| Formula | Space group | Functional | Remark | ΔH_mix relative to HgPo (Fm-3m) and HgTe (Fm-3m) [meV atom⁻¹] |
|---|---|---|---|---|
| Hg2PoTe | #123 | SCAN | doubtful: it includes the strain energy of another functional's geometry | 4.804 |
| Hg4PoTe3 | #221 | SCAN | doubtful: it includes the strain energy of another functional's geometry | 3.859 |